First-principles data

crystal & system & theory & remark & C_Q (e²qQ/h) of ¹⁷O [MHz] \\
\hline
amorphous InGaZnO4 of low density (4.75 g/cm³) & O atom (bonded to 2 In, 1 Ga and 1 Zn; 2.95 Å from the defect) at an O vacancy holding one H (charge +1; as H on metal; the missing O was bonded to 2 In and 1 Ga; nearest metals Ga at 1.8 Å, In at 2.3 Å, In at 2.4 Å, Ga at 3.3 Å and Zn at 3.4 Å) & LAK on r2SCAN geometries & such values missed their lab check; a learned potential made the glass; the sign means little, as η is near 1 & 2.34 \\